formula & symmetry & system & method & remark & result \\
\hline
AlPS$_4$ & C2/m, #12 & isolated sheet, 1L nanosheet & rVV10 & - & electron affinity 4.3 eV \\
BiSO & I4/mmm & - & HSEsol+SOC & - & theoretical band gap E$_g$ 0.8 eV \\
V$_3$Te$_2$ & I4/mmm, #139 & neutral vanadium-site vacancy (9-fold site), 25-atom supercell, Te-rich conditions & vdW-DF2 & doubtful: it includes the strain energy of another functional's geometry & formation energy E$_f$ 1.0 eV \\
MoHfGe & P31m, #157 & neutral Ge-site vacancy (next to 6 Hf and 3 Mo), supercell size: 27 atoms, reference: pure elements & r²SCAN & - & formation energy E$_f$ 3.3 eV \\